Relaxed structures from a DFT study of these cases:
- the etch step (*Si)2SiCl2 + Cl(g) → (*Si)SiCl3 + *Si• (Cl• breaking the Si-Si back bond; once the site has reacted with 1 Cl2) on Si(111), with one Cl on each top Si atom
- the etch step Cl(g) → Cl (on the site's own Si), with the surface's Si-Si and Si-Si (the named bond) parted, and Si-Cl formed (the first reaction of Cl• near the Si-Si back bond of (*Si)2SiCl2; once the site has reacted with 1 Cl2) on Si(111), with one Cl on each top Si atom

They can include metastable forms and reference structures, such as a clean host or a free molecule. Learned potentials proposed many of the starting structures, and made any amorphous part.

A slab (Cl12H9Si54, net moment 1 μB), relaxed in r2SCAN+rVV10 with the first 27 atoms held:
75
Lattice="11.531 0 0 -5.7655 9.9861 0 0 0 27.5" pbc="T T F"
H 1.921 1.11 6
H 5.765 1.11 6
H 9.609 1.11 6
H 0 4.439 6
H 3.843 4.439 6
H 7.687 4.439 6
H -1.922 7.767 6
H 1.921 7.767 6
H 5.765 7.767 6
Si 1.922 1.11 7.495
Si 5.765 1.11 7.495
Si 9.609 1.11 7.495
Si 0 4.438 7.495
Si 3.844 4.438 7.495
Si 7.687 4.438 7.495
Si -1.922 7.767 7.495
Si 1.922 7.767 7.495
Si 5.766 7.767 7.495
Si 0 0 8.28
Si 3.844 0 8.28
Si 7.687 0 8.28
Si -1.922 3.329 8.28
Si 1.922 3.329 8.28
Si 5.766 3.329 8.28
Si -3.844 6.657 8.28
Si 0 6.657 8.28
Si 3.844 6.657 8.28
Si -3.727 6.724 10.531
Si 3.845 0.037 10.647
Si 5.742 3.34 10.646
Si 9.588 3.302 10.632
Si 0.037 6.636 10.648
Si 3.843 6.629 10.646
Si 1.897 9.971 10.631
Si 5.73 9.983 10.634
Si 1.904 3.318 10.664
Si 5.927 5.639 11.232
Si 7.65 2.205 11.415
Si -1.909 5.534 11.36
Si 3.812 8.849 11.416
Si -3.85 8.896 11.36
Si -0.023 8.86 11.43
Si -0.024 2.207 11.459
Si 3.802 2.224 11.554
Si 1.91 5.508 11.558
Cl 4.324 4.708 13.26
Si 6.109 5.74 13.562
Si -2.047 5.534 13.683
Si -3.917 8.774 13.685
Si -0.138 2.152 13.833
Si 7.555 2.162 13.77
Si -0.058 8.837 13.789
Si 3.727 8.786 13.773
Si 3.625 2.085 14.007
Si 1.704 5.411 14.012
Si -1.992 7.726 14.525
Si 5.695 7.782 14.549
Si 1.725 0.899 14.575
Si 9.462 1.023 14.557
Si 5.645 1.061 14.629
Si -0.282 4.392 14.581
Si 7.672 4.366 14.55
Si 1.822 7.674 14.631
Si 3.039 3.962 15.412
Cl 4.649 4.882 16.297
Cl 1.666 0.422 16.58
Cl 9.508 1.051 16.615
Cl 7.703 4.389 16.597
Cl -0.624 4.608 16.595
Cl -1.983 7.757 16.574
Cl 5.712 7.77 16.597
Cl 5.746 1.056 16.678
Cl 1.872 7.779 16.685
Cl 2.134 3.388 17.154
Cl 3.107 0.448 19.095

A slab (Cl12H9Si54, net moment 1 μB), relaxed in r2SCAN+rVV10 with the first 27 atoms held:
75
Lattice="11.531 0 0 -5.7655 9.9861 0 0 0 27.5" pbc="T T F"
H 1.921 1.11 6
H 5.765 1.11 6
H 9.609 1.11 6
H 0 4.439 6
H 3.843 4.439 6
H 7.687 4.439 6
H -1.922 7.767 6
H 1.921 7.767 6
H 5.765 7.767 6
Si 1.922 1.11 7.495
Si 5.765 1.11 7.495
Si 9.609 1.11 7.495
Si 0 4.438 7.495
Si 3.844 4.438 7.495
Si 7.687 4.438 7.495
Si -1.922 7.767 7.495
Si 1.922 7.767 7.495
Si 5.766 7.767 7.495
Si 0 0 8.28
Si 3.844 0 8.28
Si 7.687 0 8.28
Si -1.922 3.329 8.28
Si 1.922 3.329 8.28
Si 5.766 3.329 8.28
Si -3.844 6.657 8.28
Si 0 6.657 8.28
Si 3.844 6.657 8.28
Si -3.728 6.726 10.53
Si 3.846 0.043 10.649
Si 5.742 3.342 10.647
Si 9.589 3.299 10.632
Si 0.034 6.639 10.647
Si 3.84 6.63 10.647
Si 1.897 9.97 10.631
Si 5.73 9.981 10.633
Si 1.903 3.317 10.665
Si 5.925 5.641 11.229
Si 7.65 2.203 11.414
Si -1.91 5.532 11.355
Si 3.813 8.848 11.418
Si -3.848 8.896 11.355
Si -0.023 8.863 11.432
Si -0.024 2.203 11.459
Si 3.805 2.231 11.558
Si 1.906 5.507 11.554
Cl 4.319 4.72 13.273
Si 6.113 5.746 13.558
Si -2.043 5.532 13.677
Si -3.915 8.78 13.679
Si -0.133 2.135 13.831
Si 7.556 2.159 13.769
Si -0.06 8.842 13.794
Si 3.729 8.782 13.776
Si 3.624 2.093 14.014
Si 1.69 5.417 14.008
Si 7.672 4.364 14.543
Si -1.992 7.722 14.516
Si 1.738 0.894 14.579
Si 9.462 1.019 14.556
Si 5.644 1.067 14.635
Si -0.288 4.372 14.578
Si 1.82 7.677 14.633
Si 5.703 7.787 14.552
Si 3.02 3.967 15.42
Cl 4.596 4.983 16.302
Cl 1.749 0.479 16.59
Cl 9.504 1.047 16.616
Cl 7.658 4.387 16.585
Cl -0.669 4.574 16.586
Cl -1.974 7.728 16.57
Cl 5.752 7.804 16.6
Cl 5.75 1.085 16.688
Cl 1.875 7.776 16.688
Cl 2.118 3.458 17.18
Cl 5.151 4.141 18.977

A slab (Cl12H9Si54, net moment 1 μB), relaxed in r2SCAN+rVV10 with the first 27 atoms held:
75
Lattice="11.531 0 0 -5.7655 9.9861 0 0 0 27.5" pbc="T T F"
H 1.921 1.11 6
H 5.765 1.11 6
H 9.609 1.11 6
H 0 4.439 6
H 3.843 4.439 6
H 7.687 4.439 6
H -1.922 7.767 6
H 1.921 7.767 6
H 5.765 7.767 6
Si 1.922 1.11 7.495
Si 5.765 1.11 7.495
Si 9.609 1.11 7.495
Si 0 4.438 7.495
Si 3.844 4.438 7.495
Si 7.687 4.438 7.495
Si -1.922 7.767 7.495
Si 1.922 7.767 7.495
Si 5.766 7.767 7.495
Si 0 0 8.28
Si 3.844 0 8.28
Si 7.687 0 8.28
Si -1.922 3.329 8.28
Si 1.922 3.329 8.28
Si 5.766 3.329 8.28
Si -3.844 6.657 8.28
Si 0 6.657 8.28
Si 3.844 6.657 8.28
Si -3.726 6.724 10.53
Si 3.846 0.041 10.648
Si 5.742 3.34 10.646
Si 9.589 3.298 10.632
Si 0.036 6.635 10.648
Si 3.843 6.626 10.645
Si 1.897 9.97 10.631
Si 5.732 9.98 10.631
Si 1.905 3.316 10.665
Si 5.928 5.64 11.234
Si 7.648 2.204 11.42
Si -1.911 5.531 11.359
Si 3.812 8.848 11.417
Si -3.849 8.896 11.359
Si -0.024 8.861 11.433
Si -0.025 2.203 11.46
Si 3.804 2.228 11.563
Si 1.907 5.507 11.56
Cl 4.316 4.724 13.255
Si 6.109 5.743 13.564
Si -2.046 5.526 13.681
Si -3.914 8.782 13.681
Si -0.131 2.137 13.831
Si 7.555 2.157 13.777
Si -0.06 8.835 13.792
Si 3.729 8.782 13.772
Si 3.623 2.097 14.02
Si 1.7 5.408 14.016
Si -1.996 7.719 14.52
Si 5.702 7.788 14.549
Si 1.736 0.897 14.587
Si 9.464 1.018 14.559
Si 5.638 1.061 14.635
Si -0.283 4.378 14.577
Si 7.668 4.365 14.553
Si 1.822 7.674 14.631
Si 3.051 3.982 15.428
Cl 4.659 4.933 16.283
Cl 1.737 0.489 16.593
Cl 9.511 1.039 16.616
Cl 7.698 4.398 16.598
Cl -0.636 4.571 16.589
Cl -1.979 7.729 16.57
Cl 5.743 7.81 16.591
Cl 5.752 1.055 16.688
Cl 1.877 7.775 16.685
Cl 2.163 3.464 17.199
Cl -3.816 8.361 19.242

A slab (Cl12H9Si54, net moment 1 μB), relaxed in r2SCAN+rVV10 with the first 27 atoms held:
75
Lattice="11.531 0 0 -5.7655 9.9861 0 0 0 27.5" pbc="T T F"
H 1.921 1.11 6
H 5.765 1.11 6
H 9.609 1.11 6
H 0 4.439 6
H 3.843 4.439 6
H 7.687 4.439 6
H -1.922 7.767 6
H 1.921 7.767 6
H 5.765 7.767 6
Si 1.922 1.11 7.495
Si 5.765 1.11 7.495
Si 9.609 1.11 7.495
Si 0 4.438 7.495
Si 3.844 4.438 7.495
Si 7.687 4.438 7.495
Si -1.922 7.767 7.495
Si 1.922 7.767 7.495
Si 5.766 7.767 7.495
Si 0 0 8.28
Si 3.844 0 8.28
Si 7.687 0 8.28
Si -1.922 3.329 8.28
Si 1.922 3.329 8.28
Si 5.766 3.329 8.28
Si -3.844 6.657 8.28
Si 0 6.657 8.28
Si 3.844 6.657 8.28
Si -3.725 6.724 10.531
Si 3.844 0.041 10.647
Si 5.741 3.341 10.646
Si 9.588 3.299 10.632
Si 0.038 6.635 10.648
Si 3.844 6.628 10.646
Si 1.896 9.971 10.63
Si 5.731 9.982 10.632
Si 1.904 3.317 10.665
Si 5.928 5.64 11.234
Si 7.647 2.204 11.417
Si -1.908 5.532 11.359
Si 3.811 8.849 11.414
Si -3.85 8.895 11.358
Si -0.025 8.861 11.43
Si -0.026 2.204 11.461
Si 3.802 2.227 11.559
Si 1.911 5.507 11.56
Cl 4.325 4.712 13.259
Si 6.109 5.745 13.566
Si -2.04 5.528 13.682
Si -3.916 8.78 13.681
Si -0.137 2.141 13.833
Si 7.553 2.16 13.774
Si -0.06 8.84 13.79
Si 3.726 8.787 13.769
Si 3.618 2.095 14.016
Si 1.708 5.411 14.016
Si 7.674 4.367 14.549
Si -1.994 7.723 14.517
Si 5.695 7.79 14.55
Si 1.729 0.896 14.582
Si 9.459 1.021 14.56
Si 5.637 1.065 14.631
Si -0.276 4.382 14.581
Si 1.821 7.676 14.628
Si 3.054 3.978 15.432
Cl 4.673 4.904 16.287
Cl 1.717 0.479 16.591
Cl 9.5 1.033 16.617
Cl 7.713 4.383 16.595
Cl -0.622 4.59 16.593
Cl -1.982 7.733 16.57
Cl 5.708 7.808 16.593
Cl 5.75 1.056 16.685
Cl 1.86 7.781 16.682
Cl 2.164 3.455 17.199
Cl 3.698 7.063 19.176

A slab (Cl12H9Si54, net moment 1 μB), relaxed in r2SCAN+rVV10 with the first 27 atoms held:
75
Lattice="11.531 0 0 -5.7655 9.9861 0 0 0 27.5" pbc="T T F"
H 1.921 1.11 6
H 5.765 1.11 6
H 9.609 1.11 6
H 0 4.439 6
H 3.843 4.439 6
H 7.687 4.439 6
H -1.922 7.767 6
H 1.921 7.767 6
H 5.765 7.767 6
Si 1.922 1.11 7.495
Si 5.765 1.11 7.495
Si 9.609 1.11 7.495
Si 0 4.438 7.495
Si 3.844 4.438 7.495
Si 7.687 4.438 7.495
Si -1.922 7.767 7.495
Si 1.922 7.767 7.495
Si 5.766 7.767 7.495
Si 0 0 8.28
Si 3.844 0 8.28
Si 7.687 0 8.28
Si -1.922 3.329 8.28
Si 1.922 3.329 8.28
Si 5.766 3.329 8.28
Si -3.844 6.657 8.28
Si 0 6.657 8.28
Si 3.844 6.657 8.28
Si -3.729 6.728 10.532
Si 3.847 0.047 10.65
Si 5.744 3.343 10.648
Si 9.59 3.299 10.631
Si 0.031 6.636 10.646
Si 3.84 6.628 10.646
Si 1.897 9.969 10.631
Si 5.731 9.98 10.631
Si 1.906 3.317 10.665
Si 5.926 5.64 11.236
Si 7.652 2.203 11.413
Si -1.913 5.531 11.357
Si 3.813 8.847 11.416
Si -3.846 8.9 11.359
Si -0.024 8.86 11.427
Si -0.023 2.201 11.453
Si 3.808 2.234 11.564
Si 1.904 5.508 11.552
Cl 4.299 4.747 13.272
Si 6.111 5.741 13.568
Si -2.055 5.53 13.681
Si -3.912 8.79 13.684
Si -0.131 2.131 13.822
Si 7.559 2.153 13.768
Si -0.061 8.834 13.786
Si 3.731 8.778 13.773
Si 3.633 2.095 14.023
Si 1.682 5.415 14.006
Si -1.995 7.721 14.518
Si 5.709 7.789 14.548
Si 1.744 0.905 14.585
Si 9.467 1.014 14.554
Si 5.652 1.054 14.629
Si -0.293 4.368 14.561
Si 7.665 4.355 14.551
Si 1.821 7.674 14.629
Si 3.06 3.993 15.416
Cl 4.648 4.936 16.304
Cl 1.771 0.544 16.604
Cl 9.519 1.042 16.612
Cl 7.685 4.378 16.599
Cl -0.647 4.548 16.578
Cl -1.979 7.727 16.571
Cl 5.762 7.823 16.595
Cl 5.786 1.035 16.673
Cl 1.878 7.766 16.684
Cl 2.11 3.556 17.221
Cl 3.801 2.603 19.122

A slab (Cl12H9Si54, net moment 1 μB), relaxed in r2SCAN+rVV10 with the first 27 atoms held:
75
Lattice="11.531 0 0 -5.7655 9.9861 0 0 0 27.5" pbc="T T F"
H 1.921 1.11 6
H 5.765 1.11 6
H 9.609 1.11 6
H 0 4.439 6
H 3.843 4.439 6
H 7.687 4.439 6
H -1.922 7.767 6
H 1.921 7.767 6
H 5.765 7.767 6
Si 1.922 1.11 7.495
Si 5.765 1.11 7.495
Si 9.609 1.11 7.495
Si 0 4.438 7.495
Si 3.844 4.438 7.495
Si 7.687 4.438 7.495
Si -1.922 7.767 7.495
Si 1.922 7.767 7.495
Si 5.766 7.767 7.495
Si 0 0 8.28
Si 3.844 0 8.28
Si 7.687 0 8.28
Si -1.922 3.329 8.28
Si 1.922 3.329 8.28
Si 5.766 3.329 8.28
Si -3.844 6.657 8.28
Si 0 6.657 8.28
Si 3.844 6.657 8.28
Si 0.012 0.006 10.632
Si 7.695 0.004 10.634
Si 3.849 0.082 10.641
Si 5.675 3.243 10.644
Si -1.912 3.32 10.627
Si 2.026 3.264 10.634
Si 0.007 6.678 10.603
Si 3.835 6.669 10.628
Si 7.67 6.661 10.632
Si 1.916 5.511 11.325
Si -1.915 5.56 11.343
Si 0.046 2.238 11.383
Si 7.671 2.233 11.395
Si 5.732 5.482 11.362
Si -3.817 8.89 11.398
Si -0.008 8.896 11.397
Si 3.858 8.887 11.428
Si 3.844 2.187 11.737
Si 1.78 5.666 13.617
Si 7.724 2.225 13.749
Si 0.074 2.263 13.733
Si -1.884 5.607 13.669
Si 5.952 5.59 13.688
Si -3.784 8.936 13.754
Si 0.012 8.918 13.754
Si 3.87 8.902 13.795
Si 9.68 1.155 14.535
Si 7.805 4.444 14.489
Si -0.003 4.479 14.477
Si -1.889 7.796 14.525
Si 1.943 7.78 14.532
Si 5.795 7.785 14.559
Si 1.911 1.143 14.709
Si 5.938 1.053 14.752
Cl 4.293 4.419 14.986
Si 3.971 2.185 15.33
Cl -0.147 4.549 16.523
Cl 7.888 4.566 16.531
Cl 9.662 1.28 16.591
Cl 2.042 7.447 16.567
Cl 5.721 7.527 16.601
Cl -1.901 7.828 16.587
Cl 6.508 0.546 16.692
Cl 1.31 0.667 16.651
Si 3.943 2.485 17.763
Cl 2.376 3.675 18.282
Cl 5.585 3.476 18.441
Cl 3.832 0.751 18.827
